Computed values

platinum palladium silicide PtPdSi in F-43m, #216, +3% biaxial strain in the (001) plane by BLYP → near-Fermi-level density of states (DOS, window half-width ≈ 0.2 eV) 0.412 states/eV per atom, mean carrier speed at the Fermi energy 7.680 10⁵ m/s, avg. in-plane stress (+ = tension) 4.704 GPa